- In2Se3-tet on SnSb2Te4: r²SCAN+rVV10 with HSE06 band edges (remark: this method failed a lab check: barrier for holes) band offset VBM(SnSb2Te4) − VBM(In2Se3-tet) 0.490 eV
- MgI2/MoS2 heterobilayer: r²SCAN+rVV10 with HSE06 band edges (remark: this method failed a lab check: barrier for holes) band offset VBM(MoS2) − VBM(MgI2) 0.517 eV
- WTe2/Mo0.5W0.5S2 heterobilayer: r²SCAN+rVV10 with HSE06 band edges (remark: this method failed a lab check: barrier for holes) band offset VBM(Mo0.5W0.5S2) − VBM(WTe2) -1.28 eV
- ZrNCl/SnSe2 heterobilayer: r²SCAN+rVV10 with HSE06 band edges (remark: this method failed a lab check: barrier for holes) band offset VBM(SnSe2) − VBM(ZrNCl) 0.899 eV
- PtO2/MoSe2 heterobilayer: r²SCAN+rVV10 with HSE06 band edges (remark: this method failed a lab check: barrier for holes) band offset VBM(MoSe2) − VBM(PtO2) 2.44 eV
- Cu2WS4/HfNI heterobilayer: r²SCAN+rVV10 with HSE06 band edges (remark: this method failed a lab check: barrier for holes) band offset VBM(HfNI) − VBM(Cu2WS4) 1.13 eV
- Mo0.5W0.5Se2 on WS2: r²SCAN+rVV10 with HSE06 band edges (remark: this method failed a lab check: barrier for holes) band offset VBM(WS2) − VBM(Mo0.5W0.5Se2) -0.399 eV
- MoSe2/GaTe heterobilayer: r²SCAN+rVV10 with HSE06 band edges (remark: this method failed a lab check: barrier for holes) band offset VBM(GaTe) − VBM(MoSe2) -0.0548 eV
- MoSe2/PtSeS heterobilayer: r²SCAN+rVV10 with HSE06 band edges (remark: this method failed a lab check: barrier for holes) band offset VBM(PtSeS) − VBM(MoSe2) -0.981 eV
- In2Se3-oct/InSe heterobilayer: r²SCAN+rVV10 with HSE06 band edges (remark: this method failed a lab check: barrier for holes) band offset VBM(InSe) − VBM(In2Se3-oct) 0.330 eV
- PtSSe/Mo0.5W0.5Se2 heterobilayer: r²SCAN+rVV10 with HSE06 band edges (remark: this method failed a lab check: barrier for holes) band offset VBM(Mo0.5W0.5Se2) − VBM(PtSSe) 0.538 eV
- BiOCl on PtSTe: r²SCAN+rVV10 with HSE06 band edges (remark: this method failed a lab check: barrier for holes) band offset VBM(PtSTe) − VBM(BiOCl) 3.20 eV
- CH on PtS2: r²SCAN+rVV10 with HSE06 band edges (remark: this method failed a lab check: barrier for holes) band offset VBM(PtS2) − VBM(CH) -1.48 eV
- Mo0.5W0.5Se2 on HfSSe: r²SCAN+rVV10 with HSE06 band edges (remark: this method failed a lab check: barrier for holes) band offset VBM(HfSSe) − VBM(Mo0.5W0.5Se2) -0.732 eV
- WSe2 on ZrSe3: r²SCAN+rVV10 with HSE06 band edges (remark: this method failed a lab check: barrier for holes) band offset VBM(ZrSe3) − VBM(WSe2) -0.534 eV
- ZrSSe/WS2 heterobilayer: r²SCAN+rVV10 with HSE06 band edges (remark: this method failed a lab check: barrier for holes) band offset VBM(WS2) − VBM(ZrSSe) 0.442 eV
- SnO on Bi2Te2S: r²SCAN+rVV10 with HSE06 band edges (remark: this method failed a lab check: barrier for holes) band offset VBM(Bi2Te2S) − VBM(SnO) 0.517 eV
- InSe/HfS3 heterobilayer: r²SCAN+rVV10 with HSE06 band edges (remark: this method failed a lab check: barrier for holes) band offset VBM(HfS3) − VBM(InSe) -0.0779 eV
- MoS2/GeH heterobilayer: r²SCAN+rVV10 with HSE06 band edges (remark: this method failed a lab check: barrier for holes) band offset VBM(GeH) − VBM(MoS2) 1.15 eV
- YOBr/Mo0.25W0.75Se2 heterobilayer: r²SCAN+rVV10 with HSE06 band edges (remark: this method failed a lab check: barrier for holes) band offset VBM(Mo0.25W0.75Se2) − VBM(YOBr) 2.70 eV
- SnSe2/Bi2Se3 heterobilayer: r²SCAN+rVV10 with HSE06 band edges (remark: this method failed a lab check: barrier for holes) band offset VBM(Bi2Se3) − VBM(SnSe2) 0.174 eV
- CF/GeS heterobilayer: r²SCAN+rVV10 with HSE06 band edges (remark: this method failed a lab check: barrier for holes) band offset VBM(GeS) − VBM(CF) 3.48 eV
- SnS/WTeS heterobilayer: r²SCAN+rVV10 with HSE06 band edges (remark: this method failed a lab check: barrier for holes) band offset VBM(WTeS) − VBM(SnS) -0.804 eV
- PtS2 on Mo0.25W0.75S2: r²SCAN+rVV10 with HSE06 band edges (remark: this method failed a lab check: barrier for holes) band offset VBM(Mo0.25W0.75S2) − VBM(PtS2) 0.929 eV